Computed values

When CaYRu2Si2 in P4mm is calculated with r²SCAN, the ΔHf is -0.8 eV/atom. We ran r2SCAN+U on Na₂LiVCl₆ in R3, #146 and found that its ΔHf is -1.8 eV/atom. When Zr₂CoSn₂ in C2/m, #12 is calculated with r²SCAN, the ΔHf is -0.4 eV/atom. We ran r2SCAN+rVV10 on C₄H₄Br₂N₂ in P1̄, #2 and found that its ΔHf is 0.0 eV/atom. We ran r²SCAN on TaCo₆Al₅ in Cmmm, #65 and found that its ΔHf is -0.5 eV/atom. When NpTe₂Br₂ in C2/m, #12 is calculated with r2SCAN+rVV10, the ΔHf is -1.2 eV/atom. When RbK₂YI₆ in R3, #146 is calculated with r2SCAN+rVV10, the ΔHf is -1.6 eV/atom. When K₈As₂Se in Immm, #71 is calculated with r2SCAN+rVV10, the ΔHf is -0.7 eV/atom. We ran r²SCAN on Hf₂SbAs in R3m, #160 and found that its ΔHf is -0.9 eV/atom. We ran r²SCAN on CsPd(SO₄)₂ in C2/m, #12 and found that its ΔHf is -1.4 eV/atom. When Ni₇Si₂P₅ in Pbcn, #60 is calculated with r²SCAN, the ΔHf is -0.4 eV/atom. When K₂NaBiBr₆ in P2₁/c, #14 is calculated with r2SCAN+rVV10, the ΔHf is -1.5 eV/atom. When Pb2Cu(PO4)2 in C2/m is calculated with r2SCAN+U, the ΔHf is -2.0 eV/atom. When CaRh₂GeP in I4mm, #107 is calculated with r²SCAN, the ΔHf is -1.0 eV/atom. When Zr5Ti2In5 in C2/m is calculated with r²SCAN, the ΔHf is -0.3 eV/atom. When BaLaSb₂Se₆ in P2₁/c, #14 is calculated with r2SCAN+rVV10, the ΔHf is -1.3 eV/atom. When anti-K2NiF4-type Sr₄Sb₂O is calculated with r2SCAN+rVV10, the ΔHf is -1.8 eV/atom. When DyCr6Ge6 in Amm2 is calculated with r²SCAN, the ΔHf is -0.2 eV/atom. We ran r2SCAN+U on CuRhO₃ in Cmmm, #65 and found that its ΔHf is -0.9 eV/atom. When ScCuAgIn in F4̄3m, #216 is calculated with r²SCAN, the ΔHf is -0.3 eV/atom. When SrCa3Rh8 in R3m is calculated with r²SCAN, the ΔHf is -0.4 eV/atom. We ran r²SCAN on Rb₂Al(IO₃)₆ in R3̄, #148 and found that its ΔHf is -0.8 eV/atom. We ran r²SCAN on RaRu₂O₆ in P3̄1m, #162 and found that its ΔHf is -1.6 eV/atom. When KLiPbF₆ in P3̄1c, #163 is calculated with r²SCAN, the ΔHf is -2.6 eV/atom.